First-principles data

PET-OMat-S (machine-learned potential) run on Ti6IrCo (I4/mmm) finished: polycrystalline shear modulus in the Voigt-Reuss-Hill approximation = 57.48 GPa, E_VRH = 151.3 GPa, stiffness matrix element C11 = 201.4 GPa, stiffness matrix element C12 = 105.3 GPa, stiffness matrix element C13 = 109.5 GPa, stiffness matrix element C33 = 184.3 GPa
SevenNet-l3i5+D3(BJ) (machine-learned potential) run on SrSiO₃ (R3̄m) finished: polycrystalline shear modulus in the Voigt-Reuss-Hill approximation = 91.83 GPa, E_VRH = 222.6 GPa, stiffness matrix element C11 = 263.5 GPa, stiffness matrix element C12 = 75.43 GPa, stiffness matrix element C13 = 24.58 GPa, stiffness matrix element C33 = 388.6 GPa
PET-OMat-S (machine-learned potential) run on ordered Ti₃Te₀.₅Se₀.₅ (Pm3̄) finished: polycrystalline shear modulus in the Voigt-Reuss-Hill approximation = 32.68 GPa, E_VRH = 88.48 GPa, frequency of the highest optical mode at Γ in the computed cell = 281.6 1/cm, E_mix (ref. Ti₃Te and Ti₃Se, both Pm3̄n) = 15.66 meV atom⁻¹, polycrystalline Poisson's ratio ν (Hill average) = 0.354, longitudinal sound velocity vl (polycrystalline) = 4.863 km s⁻¹
r²SCAN run on CaMg₂CdTe₃Se (Immm) finished: polycrystalline shear modulus in the Voigt-Reuss-Hill approximation = 29.11 GPa, E_VRH = 73.21 GPa, polycrystalline Poisson's ratio ν (Hill average) = 0.258, longitudinal sound velocity vl (polycrystalline) = 4.194 km s⁻¹, S-wave velocity of the polycrystalline material = 2.396 km s⁻¹, elastic-constant Debye temperature TD = 263.8 K
PET-OMat-S (machine-learned potential) run on CoNi₄Al₅ (C2/m) finished: polycrystalline shear modulus in the Voigt-Reuss-Hill approximation = 71.72 GPa, E_VRH = 187.1 GPa, polycrystalline Poisson's ratio ν (Hill average) = 0.304, longitudinal sound velocity vl (polycrystalline) = 6.542 km s⁻¹, S-wave velocity of the polycrystalline material = 3.471 km s⁻¹, elastic-constant Debye temperature TD = 505.1 K
PET-OMat-S (machine-learned potential) run on Sc₄PtAu₂Zn (R3̄m) finished: polycrystalline shear modulus in the Voigt-Reuss-Hill approximation = 31.23 GPa, E_VRH = 84.68 GPa, stiffness matrix element C11 = 150.8 GPa, stiffness matrix element C12 = 83.87 GPa, stiffness matrix element C13 = 64.28 GPa, stiffness matrix element C33 = 155.5 GPa
PET-OMat-S (machine-learned potential) run on La3Pt2Si4 (C2/m) finished: polycrystalline shear modulus in the Voigt-Reuss-Hill approximation = 45.04 GPa, E_VRH = 116.4 GPa, polycrystalline Poisson's ratio ν (Hill average) = 0.292, longitudinal sound velocity vl (polycrystalline) = 4.487 km s⁻¹, S-wave velocity of the polycrystalline material = 2.431 km s⁻¹, elastic-constant Debye temperature TD = 287.1 K
MACE-MPA-0 (machine-learned potential) run on Ba₄MgCuGe₄O₁₄ (P4̄) finished: polycrystalline shear modulus in the Voigt-Reuss-Hill approximation = 31.59 GPa, E_VRH = 82.31 GPa, frequency of the highest optical mode at Γ in the computed cell = 743.4 1/cm, E_mix (ref. Ba₂CuGe₂O₇ and Ba₂MgGe₂O₇, both P4̄21m) = 0.290 meV atom⁻¹, polycrystalline Poisson's ratio ν (Hill average) = 0.303, longitudinal sound velocity vl (polycrystalline) = 4.874 km s⁻¹
PET-MAD-S 1.6 (machine-learned potential) run on Ti₈CdCu₃ (C2/m) finished: polycrystalline shear modulus in the Voigt-Reuss-Hill approximation = 41.83 GPa, E_VRH = 111.5 GPa, frequency of the highest optical mode at Γ in the computed cell = 299.8 1/cm, polycrystalline Poisson's ratio ν (Hill average) = 0.332, longitudinal sound velocity vl (polycrystalline) = 5.294 km s⁻¹, S-wave velocity of the polycrystalline material = 2.653 km s⁻¹
GGA-PBEsol run on zircon-type ScVO4 (I41/amd) finished: polycrystalline shear modulus in the Voigt-Reuss-Hill approximation = 45.97 GPa, E_VRH = 125.9 GPa, stiffness matrix element C11 = 270.6 GPa, stiffness matrix element C12 = 84.65 GPa, stiffness matrix element C13 = 106.9 GPa, stiffness matrix element C33 = 309.4 GPa
MACE-MPA-0 (machine-learned potential) run on PdAg₄Zn₅ (P4/mmm) finished: polycrystalline shear modulus in the Voigt-Reuss-Hill approximation = 20.64 GPa, E_VRH = 57.50 GPa, stiffness matrix element C11 = 95.56 GPa, stiffness matrix element C12 = 84.92 GPa, stiffness matrix element C13 = 87.21 GPa, stiffness matrix element C33 = 94.60 GPa
SevenNet-0+D3(BJ) (machine-learned potential) run on SnSi₅C₆ (R3) finished: polycrystalline shear modulus in the Voigt-Reuss-Hill approximation = 115.1 GPa, E_VRH = 292.8 GPa, stiffness matrix element C11 = 393.6 GPa, stiffness matrix element C12 = 164.8 GPa, stiffness matrix element C13 = 105.5 GPa, stiffness matrix element C33 = 392.3 GPa